DFT results

When kappa-Co$_{3}$AlC (Pm$\bar{3}$m) is calculated with SOGGA, the density of states N(E) averaged over approximately E$_{F}$ ± 0.4 eV is 0.712 states/eV per atom.
When cubic NbIr$_{7}$ (Fm$\bar{3}$m) is calculated with DFT-LDA, the density of states N(E) averaged over approximately E$_{F}$ ± 0.4 eV is 0.768 states/eV per atom.
We ran HSE03 on neutral Al on the Mo site (Al$_{\mathrm{Mo}}$) in tetragonal MoIr$_{5}$Al$_{4}$ (P4/mmm) (40-atom cell) and found that its density of states N(E) averaged over approximately E$_{F}$ ± 0.4 eV is 0.208 states/eV per atom.
We ran DFT (PBEsol) on a neutral N interstitial in Ag3In4Sn (P3m1) (32-atom cell) (remark: doubtful) and found that its density of states N(E) averaged over approximately E$_{F}$ ± 0.4 eV is 0.368 states/eV per atom.
When trigonal ZrSnS$_{2}$Te$_{2}$ (P3m1) is calculated with r2SCAN meta-GGA, the density of states N(E) averaged over approximately E$_{F}$ ± 0.4 eV is 0.313 states/eV per atom.
We ran DFT (PBEsol) on a neutral Nb-site vacancy (V$_{\mathrm{Nb}}$) (site 5 of 5) in tetragonal TaNb$_{14}$Sb (P4/mmm) (32-atom cell) and found that its density of states N(E) averaged over approximately E$_{F}$ ± 0.4 eV is 1.131 states/eV per atom.
We ran r2SCAN meta-GGA on orthorhombic Ta$_{2}$Ni$_{2}$GeSi (Pmc2$_{1}$) and found that its density of states N(E) averaged over approximately E$_{F}$ ± 0.4 eV is 0.536 states/eV per atom.
We ran DFT (PBEsol) on orthorhombic RhCo$_{6}$Pd (Amm2) and found that its density of states N(E) averaged over approximately E$_{F}$ ± 0.4 eV is 0.974 states/eV per atom, its spin polarisation of the electronic states near the Fermi level is -34.27 % and its highest spin moment of any atom is 1.722 μ_B.
We ran r2SCAN meta-GGA on CaPtGeSi2 (I4mm) and found that its density of states N(E) averaged over approximately E$_{F}$ ± 0.4 eV is 0.266 states/eV per atom.
When Pt substituting for Rh (site 4 of 4) in ScNb2Rh9 (P4/mmm) (11.1% Pt) is calculated with r2SCAN meta-GGA, the density of states N(E) averaged over approximately E$_{F}$ ± 0.4 eV is 0.683 states/eV per atom.
We ran HSEsol on neutral Al on the Zr site (Al$_{\mathrm{Zr}}$) in rhombohedral Zr$_{2}$VAl$_{3}$ (R$\bar{3}$m) (24-atom cell) and found that its density of states N(E) averaged over approximately E$_{F}$ ± 0.4 eV is 0.532 states/eV per atom.
When a neutral Co-site vacancy (V$_{\mathrm{Co}}$) in orthorhombic ZrCoSi$_{3}$ (Cmmm) (50-atom cell) is calculated with r2SCAN meta-GGA, the density of states N(E) averaged over approximately E$_{F}$ ± 0.4 eV is 0.290 states/eV per atom.
When TiSnSe4 (C2/m) is calculated with HSE06+D3(BJ), the density of states N(E) averaged over approximately E$_{F}$ ± 0.4 eV is 0.237 states/eV per atom.
When rhombohedral Rh$_{3}$Cu$_{5}$ (R$\bar{3}$m) is calculated with HSEsol, the density of states N(E) averaged over approximately E$_{F}$ ± 0.4 eV is 0.600 states/eV per atom.
We ran DFT-LDA on a neutral Sc vacancy (6-fold site) in Sc2CoSi2 (C2/m) (30-atom cell) and found that its density of states N(E) averaged over approximately E$_{F}$ ± 0.4 eV is 0.653 states/eV per atom.
We ran HSE06 hybrid DFT on a neutral Cu-site vacancy (V$_{\mathrm{Cu}}$) (site 2 of 3) in monoclinic ZrCu$_{3}$ (C2/m) (36-atom cell) and found that its density of states N(E) averaged over approximately E$_{F}$ ± 0.4 eV is 0.657 states/eV per atom.